First-principles data

wurtzite GaN in P63mc, As on N's site next to Sc on Ga's site, charge +2, spin 1, about Cs symmetry, nucleus: As with 3 Ga at 2.39 to 2.41 Å and 1 Sc at 2.52 Å, part of the defect and with the most spin by PBEsol on HSE06 geometries (remark: the isotropic part lacks core polarization; in a test radical the isotropic part was over 25% off the all-electron value) => isotropic ⁷⁵As hyperfine coupling a -7.89 MHz, axial ⁷⁵As hyperfine coupling b (A∥ = a + 2b) -63.2 MHz
H-capped Si(111) with H bonded 1:1 to the top-layer Si atoms, C atom (in C3H7O; bonded to 3 H and C; one of 2 alike) of reacted acetone (turned into C3H7O (with H from the slab, on Si)), coverage 0.87 per nm² by HSE06 ΔSCF on r2SCAN+rVV10 geometries (remark: other products may be lower) => core-level C 1s binding energy (from the vacuum level of the adsorbate-free surface, calibrated to one measured line) 289.46 eV
4H-SiC, S–O defect pair (S_C–O_C), 4H polytype, charge +1, spin 1/2, on the hexagonal site of C and the hexagonal site of C, about C1 symmetry, nucleus: S with 4 Si at 2.15 to 2.48 Å, part of the defect, 3.61 Å from the atom with the most spin by r2SCAN on HSE06 geometries (remark: probably depends on the cell's size; sensitive to the k-mesh) => quadrupole coupling eQVzz/h of ³³S 8.32 MHz, net spin on the atom (in its Voronoi cell) 0.029 electrons
rutile GeO2 in P42/mnm, interstitial Cu by DD-RSH-CAM + a hydrogenic model with r2SCAN's band mass (remark: a lower state may be missing; less sure for a partly filled d or f shell; the host's gap may be too wide; this method missed its lab check) => transition level above valence band (+1/0) 5.17 eV, transition level below conduction band (+1/0) 0.02 eV
N₂H₄(ads) → NH₂NH(ads) + H(ads) on Rh(111) at a CO precoverage of 9.9 nm⁻², in-plane cell area 1.01 nm² by optB88-vdW//rev-vdW-DF2 (remark: the same calculation in rev-vdW-DF2 missed its lab check on clean surfaces' barriers; any barrier to entering the layer is left out) => energy of the transition state relative to the gas-phase reactant -0.43 eV
reaction of adsorbed H2 with adsorbed Br to give adsorbed HBr and adsorbed H on Mo(321) pre-covered with 7.2 Br atoms per nm², 1.11 nm² cell by RPBE//rev-vdW-DF2 (remark: the barrier may be too high, as the path starts above the reactants' lowest state; the layer rearranges into a higher form than its reference, and a lower one may exist; only an estimate, as no saddle converged) => activation barrier from the separately adsorbed reactants 2.64 eV, reverse activation barrier from the separately adsorbed products 1.93 eV
a single Co adatom at an A step (with a square microfacet) of Zn(0001) by transition-state theory on RPBE with r2SCAN+rVV10's prefactor (remark: the same calculation in r2SCAN+rVV10 missed its lab check on barriers; the adatom is metastable, as it's lower once it enters or rearranges the surface; only a scale, as the barrier is under 3 kT) => rate per path of hopping along the step's foot (25 °C) 3.4e+12 s⁻¹, rate per path of hopping along the step's foot (100 °C) 3.6e+12 s⁻¹, rate per path of hopping along the step's foot (250 °C) 3.8e+12 s⁻¹, rate per path of hopping along the step's foot (400 °C) 4e+12 s⁻¹
EtSH adsorbed on fluorinated hexagonal La2O3(0001), with 15.0 F per nm², coverage 0.83 per nm², intact by RPBE-D3//r2SCAN+rVV10 (remark: not checked against measurements; one of several forms of this termination; the surface is metastable, as it has a lower form) => adsorption energy (negative if bound) -0.62 eV
gaseous AlMe2(NHMe), name: dimethyl(methylamido)aluminium by binary-encounter-Bethe (BEB) theory on G0W0 levels//ωB97X-D3(BJ) (remark: not checked against measurements) => electron-impact ionization rate coefficient (Maxwellian electrons, kT = 2 eV) 4.4e-16 m³/s, electron-impact ionization rate coefficient (Maxwellian electrons, kT = 3 eV) 3.5e-15 m³/s, electron-impact ionization rate coefficient (Maxwellian electrons, kT = 5 eV) 2.2e-14 m³/s, electron-impact ionization rate coefficient (Maxwellian electrons, kT = 10 eV) 1.1e-13 m³/s
IrCl(CO)3* → Ir(CO)3* + Cl* on Ir(111) precovered with 6.8 Cl/nm², 1.03 nm² cell by harmonic transition-state theory on r2SCAN+rVV10//rev-vdW-DF2 (remark: the same calculation in rev-vdW-DF2 missed its lab check on clean surfaces' barriers; the barrier may be too high, as the path starts above the reactants' lowest state; the saddle has no imaginary mode on a rigid slab; may be too fast, as any rise to the separated fragments isn't counted) => log10 of the forward rate constant in s⁻¹ (200 °C) 5.7, log10 of the forward rate constant in s⁻¹ (300 °C) 7.0, log10 of the forward rate constant in s⁻¹ (400 °C) 7.8, log10 of the reaction probability per collision from the gas (300 °C, if the layer doesn't block it) 0.0
unpassivated (010) face of β-Ga2O3, ordered monolayer of the thiol C18H38S (R-SH → RS* + H*, R = octadecyl, H* on a surface anion) by BEEF-vdW on rev-vdW-DF2 geometries (remark: not checked against measurements; the uncoated surface has a lower, rebuilt form; a small difference, which magnifies errors) => reaction energy per added molecule (on going from 2.91 to 4.37 per nm², negative if favourable) -2.0 eV
SiGe (F-43m) with V on 6.25% of the Ge sites (1.5×10²¹ cm⁻³), ordered alloy, periodic array of neutral dopants, at the undoped r2SCAN lattice, no spin-orbit coupling by TASK on r2SCAN geometries (remark: not checked against measurements; one dopant per cell can't show mixed charge states) => number of free holes per dopant 1
1L Al2SSe2 (α-In2Se3 prototype, bottom→top Se-Al-S-Al-Se), uniform polarization reversal at fixed lattice, starting with the fourfold metal below and sixfold above, s is the path length over all atoms by r2SCAN+rVV10 (remark: not checked against measurements) => electrostatic potential step at s = 1.99 Å (vacuum above minus below) 0.00 V
C2H4 adsorbed on bare monoclinic HfO2(001), coverage 0.95 per nm², intact by r2SCAN+rVV10 (remark: the surface is metastable, as it has a lower form; a bond of the surface opens) => net Bader charge on the adsorbate -0.03 e, vacuum level shift on adsorption -0.14 eV
a shorted capacitor of polar (Pca21) Hf0.5Zr0.5O2 (001) between O-ended IrO2(100) electrodes, 8 cation planes thick, ordered alloy, rutile IrO2 strained to fit the film, abrupt single-domain model, polarization counted from cubic fluorite, with 1 O added for each outermost cation at its top interface by PBEsol with a finer k-mesh on r2SCAN+rVV10 geometries (remark: not checked against measurements) => energy difference between the polarities (polarized up minus down) -1.06 J/m²
Hf adatom on free-standing O-doped 1H-WSe2 monolayer (one upper-face Se replaced by O) by RPBE on r2SCAN+rVV10 geometries (remark: the same calculation in r2SCAN+rVV10 missed its lab check; a lower state that displaces an atom of the sheet isn't counted) => binding energy (at its deepest site, against the free atom, positive if bound) 2.67 eV, energy relative to an adatom on the pristine sheet (at its deepest site) -1.69 eV
fourth transition state in the aqueous cleavage of the Si-N bond of Si(NH2)2F-N(SiH3)2 (a cluster model of silicon nitride) by water (helped by NH3), 3 further explicit waters, etchant at 1 mol/L, associative path; at this point: H transfer by ωB97M-V/SMD//B3LYP-D4 => Si-N Wiberg bond order (bond to the leaving group) 0.67, intrinsic atomic orbital charge on the central Si 1.83 e, intrinsic atomic orbital charge on the leaving N -1.35 e
bare (110)-oriented tungsten surface, O atom (in C4H10AlO; bonded to C and Al, and to W of the surface) of the adsorbed product of the step AlMe2(OiPr) → AlMe(OiPr)* + Me*, coverage 0.88 per nm² by r2SCAN+rVV10 (remark: the product may have lower forms) => bond length O-C 1.44 Å, bond length O-Al 1.82 Å, bond length O-W (to the surface) 2.11 Å, height above the adsorbate-free surface's top heavy atom 2.2 Å
In-Zn-O in the amorphous phase (In:Zn at. ratio 5:1), O atom (bonded to 4 In; 2.77 Å from the defect) at interstitial H (charge -1; as H on metal; nearest metals In at 1.9 Å, In at 2.0 Å, In at 2.9 Å, In at 3.1 Å and In at 3.3 Å) by r²SCAN (remark: such values missed their lab check; a learned potential made the glass; usually not the lowest form at this charge; includes a lasting rearrangement of the glass) => quadrupole coupling C_Q of ¹⁷O 2.76 MHz, field-gradient asymmetry η 0.57
hexagonal C2 Si1 Ti3 in P63/mmc, hexagonal, Y diffusing by the vacancy mechanism, on Si's site, paired with a vacancy of Si by r²SCAN => Bader charge of Y (at the transition state) 0.70 e, magnetic moment of Y (at the transition state) 0 μB, relaxation volume (at the transition state) 12.0 Å³, shortest Y-Ti distance (at the transition state) 2.54 Å, shortest Y-Si distance (at the transition state) 2.72 Å, shortest Y-C distance (at the transition state) 3.24 Å
CF4 adsorbed on an α-cristobalite SiO2(101) slab carrying 4.9 F per nm², coverage 0.61 per nm², intact by ωB97M-V//r2SCAN+rVV10 (remark: not checked against measurements) => adsorption energy (negative if bound) -0.22 eV
In-Zn-O in the amorphous phase (In:Zn at. ratio 1:1), Zn atom (neighbours O at 1.89, 1.93, 1.99 and 2.07 Å; nearest metal Zn at 2.82 Å; 2.58 Å from the defect) at interstitial H (charge +1; as a hydroxyl; nearest metals Zn at 2.3 Å, Zn at 2.3 Å, Zn at 2.6 Å, Zn at 2.9 Å and In at 3.0 Å) by LAK on r2SCAN geometries (remark: such values missed their lab check; a learned potential made the glass) => quadrupole coupling C_Q of ⁶⁷Zn 23.3 MHz, field-gradient asymmetry η 0.85
amorphous In-Ga oxide (In:Ga = 3:1), In atom (neighbours O at 1.99, 2.01, 2.08 and 2.13 Å; nearest metal Ga at 3.14 Å; 2.59 Å from the defect) at interstitial H (charge +1; as a hydroxyl; nearest metals Ga at 2.5 Å, In at 2.6 Å, In at 2.9 Å, In at 3.0 Å and In at 3.1 Å) by r2SCAN ΔSCF (remark: not checked against measurements; a learned potential made the glass; without the cell's charged background, about 0.2 eV higher per unit of positive charge) => core-level In 3d binding-energy shift (relative to its element's mean in the defect-free film) 0.75 eV
Al1 N1, Ta interstitial (Ta_i), charge +5 by PBEsol (partly with r2SCAN force constants) + T-matrix (remark: not checked against measurements; the defect's scattering is probably a little low; a charged defect's resonance can depend on the cell's size) => lowest resonant phonon-scattering frequency (sharp or broad, from the scattering phase shifts) 2.5 THz